Calculated properties

## aqueous [Hg(C6H5N3)(H2O)5]²⁺, distorted octahedral, singlet, ligand bound by 1 ring N, protonated at ring N; ligand, in any protonation state: benzotriazole
B3LYP-D4/C-PCM with no outer waters results
bond length from Hg to the ligand's ring N: 2.190 Å
shortest bond length from Hg to water: 2.306 Å
longest bond length from Hg to water: 2.553 Å